First-principles data

With DFT-PBEsol, we obtain for B2 PbTe (at 4.5 GPa) a DOS near E$_{F}$ (about ±0.2 eV) of 0.632 states/eV per atom and a mean carrier speed at the Fermi energy of 7.553 10⁵ m/s.
Calculations on Ge$_{6}$O (P-31m, #162) with DFT-HSE06 yield a formation energy from the elements of 0.38 eV per atom.
With rVV10, we obtain for C5H3At2N (Fmm2) (remark: doubtful) a hole conductivity effective mass (directional harmonic mean) of 0.902 m_e.
Calculations on COSe (R3m, #160) (on the lattice of COS) with LC-ωPBE yield a computed lowest direct band-gap energy E$_{dir}$ of 10.56 eV.
With DFT-HSE06, we obtain for W$_{5}$TiN$_{6}$ (P3m1, #156) a computed energy band gap of 0.00 eV.
With DFT-PBEsol, we obtain for Hg4Zn3Te7 (R3m) (R3m order with 14% unlike pairs) an energy relative to the R3m ordering with 29% unlike pairs of 0.058 meV/atom.
With DFT-HSE06, we obtain for PbVS$_{3}$ (Cmc2$_{1}$, #36) (spins alternating (100) planes) (remark: doubtful: it includes the strain energy of another functional's geometry) a relative energy vs. FM start of 11.35 meV per V atom.
Calculations on NaAu$_{3}$ZrTe$_{4}$ (P-42m, #111) (-2.4% biaxial strain in the (100) plane) with DFT-r2SCAN yield an average volume per atom of 29.9 Å³ per atom.
Calculations on K$_{4}$WO$_{5}$ (I4, #79) (-1% biaxial strain in the (110) plane) with DFT-PBEsol yield an energy relative to the unstrained structure of 0.928 meV/atom and a ⟨σ$_{∥}$⟩ (tension positive) of -0.692 GPa.
Calculations on Ti2TaMoNi2 (P4mm) with DFT-HSE06 yield an average volume per atom of 14.5 Å³ per atom.
Calculations on Ba$_{2}$Mg$_{2}$As$_{2}$O (I4/mmm, #139) with MACE-MPA-0 (machine-learned potential) yield an average volume per atom of 23.9 Å³ per atom.
With DFT-r2SCAN, we obtain for Pd$_{4}$Ag$_{5}$ (C2/m, #12) (remark: doubtful: two programs disagree under PBEsol) a refractive index n (λ = 193 nm) of 0.974.
With DFT-HSE06, we obtain for AgCu$_{2}$Al$_{5}$ (Cm, #8) a computed energy band gap of 0.00 eV.
Calculations on Sn2GeSe3 (C2/c) with r2SCANh (remark: doubtful: it includes the strain energy of another functional's geometry) yield an energy relative to the Immm ordering of 0.649 meV/atom.
Calculations on C4H3BrN2 (P21/c) (at 3 GPa) with PET-MAD-S 1.6+D3(BJ) (machine-learned potential) yield a wavenumber of the lowest-lying optical phonon at the Brillouin zone centre (negative if imaginary) of 27.57 1/cm.
With DFT-r2SCAN, we obtain for Ni$_{2}$Ge$_{3}$ (C2/c, #15) an average distance from the Ni site to its 6 nearest neighbors of 2.372 Å.
With MACE-MPA-0 (machine-learned potential), we obtain for Co$_{4}$Pd$_{3}$Cu (Immm, #71) a wavenumber of the lowest-lying optical phonon at the Brillouin zone centre (negative if imaginary) of 88.87 1/cm.
Calculations on SrCuSeF (P4/nmm) (-1.5% biaxial strain in the (001) plane) with DFT (LDA) yield a hole conductivity effective mass (directional harmonic mean) of 0.565 m_e.
Calculations on FeRu$_{2}$Ga (Fm-3m, #225) (at 6 GPa) with DFT-r2SCAN yield a lattice parameter along the a axis of 5.908 Å, a theoretical density of 10.56 g/cm^3, an average distance from each atom to its closest neighbor of 2.558 Å and an average distance from the Ru site to its 8 nearest neighbors of 2.558 Å.
Calculations on Y$_{3}$RuZn$_{3}$Ge$_{2}$ (P-62m, #189) with optB88-vdW yield an average volume per atom of 19.9 Å³ per atom.
Calculations on Nb$_{5}$Mn$_{4}$Ru (P4/mmm, #123) with SevenNet-0 (machine-learned potential) yield an arithmetic mean of the Voigt and Reuss shear moduli of 38.08 GPa, a Young's modulus E in the Hill approximation of 108.1 GPa, a single-crystal elastic constant C11 of 316.8 GPa, a single-crystal elastic constant C12 of 188.5 GPa, a single-crystal elastic constant C13 of 180.9 GPa and a single-crystal elastic constant C33 of 284.3 GPa.
With HSE06+D3(BJ), we obtain for VSe2 (P-3m1) (spins ferromagnetic) a computed energy band gap of 0.00 eV.
With DFT-r2SCAN, we obtain for Cu₃K₂RbP₂ (R3̄m) (remark: doubtful) a CBM effective mass of 0.41 m_e.
With HISS, we obtain for RuCoNi$_{2}$Si$_{8}$ (R-3m, #166) (at 12 GPa) an average volume per atom of 12.3 Å³ per atom.